First-principles data

Compound, Symmetry, Case, Method, Longitudinal elastic constant supplied to AMSET [GPa]
Sr3Hg3Sb4, I-43d, "temperature: 300, bands: hse06, carriers: electrons, doping: 19", strained cells' stresses (r2SCAN), 74
orthorhombic SnAs₂, Pbam, "temperature: 300, bands: hse06, carriers: electrons, doping: 19", strained cells' stresses (r2SCAN+rVV10), 43